PBEsol on HSE06 geometries predicts that a substitutional B dopant adjacent to a substitutional Si dopant (B_C–Si_C) in C [Fd-3m] (charge 0, spin 1/2, about C3v symmetry, nucleus: C with 4 C at 1.53 to 1.54 Å, 4.8 Å from the atom with the most spin, mean of 3 alike) has an isotropic ¹³C hyperfine coupling a of 2.72 MHz, an axial ¹³C hyperfine coupling b (A∥ = a + 2b) of 1.07 MHz and a net spin on the atom (in its Voronoi cell) of 0.007 electrons.
PBEsol on HSE06 geometries gives substitutional Ag on the Si site (Ag_Si) in 3C-SiC [F-43m] (3C polytype, charge 0, spin 3/2, about Td symmetry, nucleus: C with 4 Si at 1.88 to 1.89 Å, 4.78 Å from the atom with the most spin, mean of 12 alike) an isotropic ¹³C hyperfine coupling a of 4.65 MHz, an axial ¹³C hyperfine coupling b (A∥ = a + 2b) of 1.51 MHz and a net spin on the atom (in its Voronoi cell) of 0.041 electrons.